Calculated properties

Calculations on C incorporated on the P sublattice (C_P) in CdZnGe2P4 (I-4) with a hydrogen-like model (on r2SCAN's band mass) (remark: a hydrogen-like estimate) yield an acceptor energy level EA measured from the top of the valence band of 0.03 eV and a depth of the defect's deepest level from the nearer band edge of 0.03 eV. With r²SCAN, we obtain for a (30-31)-oriented Ru3Os surface (P63/mmc) a surface energy σ of 3.4 J/m². With r²SCAN, we obtain for the (1-10) surface of Mg2Ag6Ga3 (P-1) a surface energy σ of 0.9 J/m². Calculations on clinobarylite (BaBe2Si2O7) with HSE yield a computed Eg^dir of 7.98 eV and a computed band gap with SOC of 7.64 eV.